Calculated properties

| crystal | space group | functional | remark | result |
|---|---|---|---|---|
| BaHf(AsO4)2 | C2/m | hybrid DFT (HSE06) | - | calculated minimum vertical gap between the valence and conduction bands 6.16 eV |
| orthorhombic PdGe | - | DFT-PBEsol | - | formation energy per atom -0.5 eV/atom |
| TbSc4S5 | #194 | r2SCAN with the coupling to phonons | - | electronic heat capacity coefficient γel (r2SCAN functional) 14.57 mJ/(mol K²) |
| NaAu3Se2 | #164 | DFT (r2SCAN) | - | formation energy per atom -0.3 eV/atom |
| BaGaH5 | R32 | DFT-PBE | - | crystal density 3.95 g/cm³; ΔE vs. competing phases 37 meV per atom; cohesive energy 2.50 eV/atom |
| YBi(BO3)2 | #155 | DFT (r2SCAN) | - | crystal density 5.51 g/cm³; ΔE vs. competing phases 54 meV per atom; cohesive energy 6.21 eV/atom |
| PbS2 | #140 | r2SCAN+rVV10 | without LO-TO splitting | highest Γ-point phonon frequency 499 1/cm |
| RaBaS2 | #166 | hybrid DFT (HSE06) | - | calculated band-gap energy 3.2 eV |